Simulation summary

r2SCAN predicts that a neutral Au_Ir center (site 3 of 3) in Zn₆AuIr₅ [Immm, orthorhombic] (supercell of 24 atoms) has a near-Fermi-level density of states (DOS, window half-width ≈ 0.4 eV) of 0.328 states/eV per atom.
r²SCAN+D3(BJ)-ATM predicts that a Cl_Te center in AlZnCu₂Te₄ [I4̄2m, tetragonal] (1 out of 16) has a near-Fermi-level density of states (DOS, window half-width ≈ 0.4 eV) of 0.386 states/eV per atom.
PBEsol gives IrAu2Zn5 [Fmmm] a near-Fermi-level density of states (DOS, window half-width ≈ 0.4 eV) of 0.278 states/eV per atom.
PBEsol gives a neutral Si_Pd center in PdLa₂Si₃ [Fmmm, orthorhombic] (supercell of 24 atoms) a near-Fermi-level density of states (DOS, window half-width ≈ 0.4 eV) of 0.395 states/eV per atom.
GFN1-xTB (tight binding) predicts that a neutral Si_C center in Ge₅Si₂C [Cm, monoclinic] (supercell of 32 atoms) has a near-Fermi-level density of states (DOS, window half-width ≈ 0.4 eV) of 0.097 states/eV per atom.
HSE12 predicts that a Se_S center in titanium(II) sulfide [P6₃/mmc, hexagonal] (doped with 6.25% selenium) has a near-Fermi-level density of states (DOS, window half-width ≈ 0.4 eV) of 0.317 states/eV per atom.
HSE06 gives a neutral V_Cu center in AlCuPt₂ [Pmmm, orthorhombic] (supercell of 32 atoms) a near-Fermi-level density of states (DOS, window half-width ≈ 0.4 eV) of 0.217 states/eV per atom.
r²SCAN+D3(BJ) gives ordered Zr₁.₅Ti₁.₅TaSi₄ [Pm, monoclinic] a near-Fermi-level density of states (DOS, window half-width ≈ 0.4 eV) of 0.441 states/eV per atom.
SCAN gives a neutral Si-on-Co antisite in ThCr2Si2-type LaCo2Si2 [I4/mmm] (25-atom cell) a near-Fermi-level density of states (DOS, window half-width ≈ 0.4 eV) of 0.601 states/eV per atom.
LDA predicts that a neutral N vacancy (next to 1 Al and 3 Ga) in GaAl3N3As [P3m1] (32-atom cell) has a near-Fermi-level density of states (DOS, window half-width ≈ 0.4 eV) of 0.147 states/eV per atom.
r2SCAN gives a neutral V_Ca center in AuPd₃Ca₂ [R3̄m, rhombohedral] (supercell of 24 atoms) a near-Fermi-level density of states (DOS, window half-width ≈ 0.4 eV) of 0.401 states/eV per atom.
AM05 predicts that a neutral V_Ti center (site 2 of 2) in Ti₂Se₃ [P2₁/m, monoclinic] (supercell of 30 atoms) has a near-Fermi-level density of states (DOS, window half-width ≈ 0.4 eV) of 0.637 states/eV per atom.